## Tl2HgSnSe4 in No. 121
r²SCAN+rVV10 and r²SCAN results
effective e_33 along the optimum direction: 0.28 C m⁻²
effective d_33 along the optimum direction: 10.7 pC/N
largest shear component of the piezoelectric strain tensor: 19.6 pC/N
magnitude of the hydrostatic piezoelectric coefficient d_h: 0.0 pC/N
maximum g_33 over all directions: 45.4 mV m/N
highest electromechanical coupling constant K² (thickness mode): 0.7 %

## RbMg(CO3)F in No. 189
DFT-r2SCAN results
effective e_33 along the optimum direction: 0.09 C m⁻²
effective d_33 along the optimum direction: 1.2 pC/N
largest shear component of the piezoelectric strain tensor: 2.4 pC/N
magnitude of the hydrostatic piezoelectric coefficient d_h: 0.0 pC/N
maximum g_33 over all directions: 18.6 mV m/N
highest electromechanical coupling constant K² (thickness mode): 0.1 %

## AgBiMo2O8 in No. 82
DFT-r2SCAN results
effective e_33 along the optimum direction: 0.71 C m⁻²
effective d_33 along the optimum direction: 16.6 pC/N
largest shear component of the piezoelectric strain tensor: 74.1 pC/N
magnitude of the hydrostatic piezoelectric coefficient d_h: 0.0 pC/N
maximum g_33 over all directions: 26.6 mV m/N
highest electromechanical coupling constant K² (thickness mode): 0.7 %

## P2Te2O9 in No. 9
DFT-r2SCAN results
effective e_33 along the optimum direction: 0.35 C m⁻²
effective d_33 along the optimum direction: 6.2 pC/N
largest shear component of the piezoelectric strain tensor: 9.3 pC/N
magnitude of the hydrostatic piezoelectric coefficient d_h: 4.2 pC/N
maximum g_33 over all directions: 48.9 mV m/N
highest electromechanical coupling constant K² (thickness mode): 1.4 %

## Ag2CdSiTeS3 in No. 8
DFT-r2SCAN results
effective e_33 along the optimum direction: 0.30 C m⁻²
effective d_33 along the optimum direction: 8.3 pC/N
largest shear component of the piezoelectric strain tensor: 16.8 pC/N
magnitude of the hydrostatic piezoelectric coefficient d_h: 1.0 pC/N
maximum g_33 over all directions: 94.2 mV m/N
highest electromechanical coupling constant K² (thickness mode): 1.2 %

## HfZr3O8 in P1
DFT-r2SCAN results
effective e_33 along the optimum direction: 1.49 C m⁻²
effective d_33 along the optimum direction: 3.3 pC/N
largest shear component of the piezoelectric strain tensor: 8.1 pC/N
magnitude of the hydrostatic piezoelectric coefficient d_h: 8.1 pC/N
maximum g_33 over all directions: 15.6 mV m/N
highest electromechanical coupling constant K² (thickness mode): 2.8 %

## La3AuSiS7 in No. 173
DFT-r2SCAN results
effective e_33 along the optimum direction: 0.36 C m⁻²
effective d_33 along the optimum direction: 6.8 pC/N
largest shear component of the piezoelectric strain tensor: 10.3 pC/N
magnitude of the hydrostatic piezoelectric coefficient d_h: 2.3 pC/N
maximum g_33 over all directions: 46.8 mV m/N
highest electromechanical coupling constant K² (thickness mode): 0.8 %

## MgCr2O6 in No. 38
r²SCAN+U and HSE06 results
effective e_33 along the optimum direction: 0.31 C m⁻²
effective d_33 along the optimum direction: 5.9 pC/N
largest shear component of the piezoelectric strain tensor: 12.3 pC/N
magnitude of the hydrostatic piezoelectric coefficient d_h: 2.5 pC/N
maximum g_33 over all directions: 141 mV m/N
highest electromechanical coupling constant K² (thickness mode): 3.0 %

## Sr2Zn2O2TeSe in P3m1
DFT-r2SCAN results
effective e_33 along the optimum direction: 0.44 C m⁻²
effective d_33 along the optimum direction: 6.4 pC/N
largest shear component of the piezoelectric strain tensor: 14.0 pC/N
magnitude of the hydrostatic piezoelectric coefficient d_h: 2.1 pC/N
maximum g_33 over all directions: 63.5 mV m/N
highest electromechanical coupling constant K² (thickness mode): 2.0 %

## MgGaVO4 in No. 91
r²SCAN+U and HSE06 results
effective e_33 along the optimum direction: 0.00 C m⁻²
effective d_33 along the optimum direction: 0.0 pC/N
largest shear component of the piezoelectric strain tensor: 0.1 pC/N
magnitude of the hydrostatic piezoelectric coefficient d_h: 0.0 pC/N
maximum g_33 over all directions: 0.0 mV m/N
highest electromechanical coupling constant K² (thickness mode): 0.0 %

## La2Ag2O2TeS in No. 99
DFT-r2SCAN results
effective e_33 along the optimum direction: 0.27 C m⁻²
effective d_33 along the optimum direction: 3.8 pC/N
largest shear component of the piezoelectric strain tensor: 8.9 pC/N
magnitude of the hydrostatic piezoelectric coefficient d_h: 1.5 pC/N
maximum g_33 over all directions: 19.9 mV m/N
highest electromechanical coupling constant K² (thickness mode): 0.3 %

## Ba2BiVO6 in No. 36
DFT-r2SCAN results
effective e_33 along the optimum direction: 0.34 C m⁻²
effective d_33 along the optimum direction: 3.9 pC/N
largest shear component of the piezoelectric strain tensor: 13.7 pC/N
magnitude of the hydrostatic piezoelectric coefficient d_h: 5.4 pC/N
maximum g_33 over all directions: 34.0 mV m/N
highest electromechanical coupling constant K² (thickness mode): 0.8 %

## RbLiMoO4 in No. 9
DFT-r2SCAN results
effective e_33 along the optimum direction: 0.34 C m⁻²
effective d_33 along the optimum direction: 11.6 pC/N
largest shear component of the piezoelectric strain tensor: 21.7 pC/N
magnitude of the hydrostatic piezoelectric coefficient d_h: 3.3 pC/N
maximum g_33 over all directions: 224 mV m/N
highest electromechanical coupling constant K² (thickness mode): 6.1 %

## Nb2Co2InSb in I-42d
DFT-r2SCAN results
effective e_33 along the optimum direction: 1.76 C m⁻²
effective d_33 along the optimum direction: 12.8 pC/N
largest shear component of the piezoelectric strain tensor: 22.3 pC/N
magnitude of the hydrostatic piezoelectric coefficient d_h: 0.0 pC/N
maximum g_33 over all directions: 37.0 mV m/N
highest electromechanical coupling constant K² (thickness mode): 3.7 %

## SrLaZnRuO6 in No. 7
r²SCAN and HSE06 results
effective e_33 along the optimum direction: 0.29 C m⁻²
effective d_33 along the optimum direction: 1.9 pC/N
largest shear component of the piezoelectric strain tensor: 3.2 pC/N
magnitude of the hydrostatic piezoelectric coefficient d_h: 0.8 pC/N
maximum g_33 over all directions: 8.8 mV m/N
highest electromechanical coupling constant K² (thickness mode): 0.2 %

## Sr2BiGaS5 in No. 36
r²SCAN+rVV10 and r²SCAN results
effective e_33 along the optimum direction: 0.26 C m⁻²
effective d_33 along the optimum direction: 7.9 pC/N
largest shear component of the piezoelectric strain tensor: 13.5 pC/N
magnitude of the hydrostatic piezoelectric coefficient d_h: 1.6 pC/N
maximum g_33 over all directions: 54.8 mV m/N
highest electromechanical coupling constant K² (thickness mode): 0.3 %

## alpha-eucryptite (LiAlSiO4) in R3
DFT-r2SCAN results
effective e_33 along the optimum direction: 0.13 C m⁻²
effective d_33 along the optimum direction: 0.8 pC/N
largest shear component of the piezoelectric strain tensor: 1.2 pC/N
magnitude of the hydrostatic piezoelectric coefficient d_h: 0.0 pC/N
maximum g_33 over all directions: 16.1 mV m/N
highest electromechanical coupling constant K² (thickness mode): 0.2 %

## CuIn5Se8 in P-42m
r²SCAN+rVV10 and r²SCAN results
effective e_33 along the optimum direction: 0.29 C m⁻²
effective d_33 along the optimum direction: 5.5 pC/N
largest shear component of the piezoelectric strain tensor: 10.8 pC/N
magnitude of the hydrostatic piezoelectric coefficient d_h: 0.0 pC/N
maximum g_33 over all directions: 50.8 mV m/N
highest electromechanical coupling constant K² (thickness mode): 1.1 %

## NH4LiBeF4 in No. 33
DFT-r2SCAN results
effective e_33 along the optimum direction: 0.35 C m⁻²
effective d_33 along the optimum direction: 9.7 pC/N
largest shear component of the piezoelectric strain tensor: 17.7 pC/N
magnitude of the hydrostatic piezoelectric coefficient d_h: 6.2 pC/N
maximum g_33 over all directions: 182 mV m/N
highest electromechanical coupling constant K² (thickness mode): 4.4 %

## AgGaGeSe4 in No. 82
r²SCAN+rVV10 and r²SCAN results
effective e_33 along the optimum direction: 0.14 C m⁻²
effective d_33 along the optimum direction: 2.5 pC/N
largest shear component of the piezoelectric strain tensor: 4.6 pC/N
magnitude of the hydrostatic piezoelectric coefficient d_h: 0.0 pC/N
maximum g_33 over all directions: 26.7 mV m/N
highest electromechanical coupling constant K² (thickness mode): 0.3 %

## wurtz-stannite Cu2FeSiS4
r²SCAN and HSE06 results
effective e_33 along the optimum direction: 0.23 C m⁻²
effective d_33 along the optimum direction: 2.2 pC/N
largest shear component of the piezoelectric strain tensor: 3.0 pC/N
magnitude of the hydrostatic piezoelectric coefficient d_h: 0.3 pC/N
maximum g_33 over all directions: 30.0 mV m/N
highest electromechanical coupling constant K² (thickness mode): 0.4 %

## Au2SnS3 in No. 36
r²SCAN+rVV10 and r²SCAN results
effective e_33 along the optimum direction: 0.15 C m⁻²
effective d_33 along the optimum direction: 9.9 pC/N
largest shear component of the piezoelectric strain tensor: 14.6 pC/N
magnitude of the hydrostatic piezoelectric coefficient d_h: 1.5 pC/N
maximum g_33 over all directions: 124 mV m/N
highest electromechanical coupling constant K² (thickness mode): 0.7 %

## Ca2W3O8 in No. 8
r²SCAN+U results
effective e_33 along the optimum direction: 0.80 C m⁻²
effective d_33 along the optimum direction: 6.3 pC/N
largest shear component of the piezoelectric strain tensor: 10.3 pC/N
magnitude of the hydrostatic piezoelectric coefficient d_h: 0.8 pC/N
maximum g_33 over all directions: 56.5 mV m/N
highest electromechanical coupling constant K² (thickness mode): 2.6 %

## LiH2AsO4 in Pna21
DFT-r2SCAN results
effective e_33 along the optimum direction: 0.47 C m⁻²
effective d_33 along the optimum direction: 9.1 pC/N
largest shear component of the piezoelectric strain tensor: 13.1 pC/N
magnitude of the hydrostatic piezoelectric coefficient d_h: 5.9 pC/N
maximum g_33 over all directions: 181 mV m/N
highest electromechanical coupling constant K² (thickness mode): 6.9 %

## CaVSi4O11 in No. 33
r²SCAN+U and HSE06 results
effective e_33 along the optimum direction: 0.25 C m⁻²
effective d_33 along the optimum direction: 2.3 pC/N
largest shear component of the piezoelectric strain tensor: 2.8 pC/N
magnitude of the hydrostatic piezoelectric coefficient d_h: 0.9 pC/N
maximum g_33 over all directions: 53.4 mV m/N
highest electromechanical coupling constant K² (thickness mode): 1.1 %

## RbGa3 in No. 119
DFT-r2SCAN results
effective e_33 along the optimum direction: 0.10 C m⁻²
effective d_33 along the optimum direction: 1.8 pC/N
largest shear component of the piezoelectric strain tensor: 4.8 pC/N
magnitude of the hydrostatic piezoelectric coefficient d_h: 0.0 pC/N
maximum g_33 over all directions: 7.1 mV m/N
highest electromechanical coupling constant K² (thickness mode): 0.1 %

## HgZn2Te3 in No. 9
r²SCAN+rVV10 and r²SCAN results
effective e_33 along the optimum direction: 0.05 C m⁻²
effective d_33 along the optimum direction: 0.8 pC/N
largest shear component of the piezoelectric strain tensor: 2.0 pC/N
magnitude of the hydrostatic piezoelectric coefficient d_h: 0.3 pC/N
maximum g_33 over all directions: 6.8 mV m/N
highest electromechanical coupling constant K² (thickness mode): 0.0 %

## BaSrMo2O8 in I-4m2
DFT-r2SCAN results
effective e_33 along the optimum direction: 0.05 C m⁻²
effective d_33 along the optimum direction: 1.3 pC/N
largest shear component of the piezoelectric strain tensor: 3.3 pC/N
magnitude of the hydrostatic piezoelectric coefficient d_h: 0.0 pC/N
maximum g_33 over all directions: 20.2 mV m/N
highest electromechanical coupling constant K² (thickness mode): 0.0 %

## MgBeTe2 in No. 122
r²SCAN+rVV10 and r²SCAN results
effective e_33 along the optimum direction: 0.04 C m⁻²
effective d_33 along the optimum direction: 0.7 pC/N
largest shear component of the piezoelectric strain tensor: 2.8 pC/N
magnitude of the hydrostatic piezoelectric coefficient d_h: 0.0 pC/N
maximum g_33 over all directions: 10.4 mV m/N
highest electromechanical coupling constant K² (thickness mode): 0.0 %

## FeIn2TeSe3 in No. 1
r²SCAN+rVV10 and PBEsol+U results
effective e_33 along the optimum direction: 0.19 C m⁻²
effective d_33 along the optimum direction: 3.9 pC/N
largest shear component of the piezoelectric strain tensor: 7.8 pC/N
magnitude of the hydrostatic piezoelectric coefficient d_h: 0.9 pC/N
maximum g_33 over all directions: 36.2 mV m/N
highest electromechanical coupling constant K² (thickness mode): 0.5 %

## NO3Br in No. 19
r²SCAN+rVV10 and r²SCAN results
effective e_33 along the optimum direction: 0.08 C m⁻²
effective d_33 along the optimum direction: 3.2 pC/N
largest shear component of the piezoelectric strain tensor: 19.1 pC/N
magnitude of the hydrostatic piezoelectric coefficient d_h: 0.0 pC/N
maximum g_33 over all directions: 46.4 mV m/N
highest electromechanical coupling constant K² (thickness mode): 0.3 %

## ordered Cd0.5Zn0.5Te in No. 160
r²SCAN+rVV10 and r²SCAN results
effective e_33 along the optimum direction: 0.03 C m⁻²
effective d_33 along the optimum direction: 0.8 pC/N
largest shear component of the piezoelectric strain tensor: 1.6 pC/N
magnitude of the hydrostatic piezoelectric coefficient d_h: 0.1 pC/N
maximum g_33 over all directions: 8.5 mV m/N
highest electromechanical coupling constant K² (thickness mode): 0.0 %